Within TASK, near-interfacial V_O in an amorphous HfO2/In2O3 bilayer, both layers amorphous (site in the amorphous In2O3 film, 6.5 Å off interface 2, CN = 4 (In)) (remark: one site in one model; a metastable level in HSE06; the glass itself may hold the carrier; not converged with the cell's size; the same calculation in HSE06 missed its lab check) is found to have a defect level (+1/0) above EV of a-In2O3 of 1.03 eV.